DFT results

| compound | space group | method | remark | result |
|---|---|---|---|---|
| ScMn₂Al₄ | I4/mmm | DFT (r2SCAN) | With all its spins parallel, the crystal lies 16 meV per spin above this order in r2SCAN, which is far less than in the model. So its spins don't follow the model, and none of these values can be relied on | site-averaged Mn spin moment (incl. induced contributions) 2.28 μB |
| VRuRhGe | I4̄m2 | DFT (r2SCAN) | - | site-averaged V spin moment (incl. induced contributions) 1.02 μB |
| Tl₂FeVF₆ | I4/mmm | r²SCAN+U | - | site-averaged Fe spin moment (incl. induced contributions) 4 μB; site-averaged V spin moment (incl. induced contributions) 3 μB |
| Ba2YRhO6 | Fm-3m | DFT (r2SCAN) | - | site-averaged Rh spin moment (incl. induced contributions) 1.99 μB |
| Mg2ScCr3Se8 | R-3m | DFT (r2SCAN) | - | site-averaged Cr spin moment (incl. induced contributions) 3 μB |
| LaFeWO6 | Pc | DFT (r2SCAN) | - | site-averaged Fe spin moment (incl. induced contributions) 4.94 μB |
| La2Fe2Al | Cmmm | DFT (r2SCAN) | - | site-averaged Fe spin moment (incl. induced contributions) 1.95 μB |
| MoFeAl | I4mm | DFT (r2SCAN) | - | site-averaged Fe spin moment (incl. induced contributions) 1.32 μB |
| Ra₂CrNbO₆ | Fm3̄m | r²SCAN+U | - | site-averaged Cr spin moment (incl. induced contributions) 3 μB |
| CuZn₃W₄O₁₆ | P2 | r²SCAN+U | - | site-averaged Cu spin moment (incl. induced contributions) 1 μB |
| C₁₂H₃₆Cl₂P₄W | I4̄2m | r²SCAN+rVV10 | - | site-averaged W spin moment (incl. induced contributions) 2 μB |
| TlAgTcBr₆ | P312 | r²SCAN+rVV10 | - | site-averaged Tc spin moment (incl. induced contributions) 3 μB |